gas-phase reaction WF5(OH) → WF4(OH) + F
functional: PBE0-D3(BJ)
length of the W-F bond to the dissociating ligand before dissociation: 1.850 angstrom
total Wiberg-Mayer bond index to the leaving ligand: 0.78
relaxed force constant of the dissociating bond: 453 N/m
QTAIM charge of the leaving ligand in the reactant: -0.62 e
vertical electronic dissociation energy (unrelaxed fragments): 580 kJ/mol

the gas-phase reaction WF3Cl3 → WF2Cl3 + F
functional: PBE0-D3(BJ)
length of the W-F bond to the dissociating ligand before dissociation: 1.846 angstrom
total Wiberg-Mayer bond index to the leaving ligand: 0.77
relaxed force constant of the dissociating bond: 453 N/m
QTAIM charge of the leaving ligand in the reactant: -0.59 e
vertical electronic dissociation energy (unrelaxed fragments): 464 kJ/mol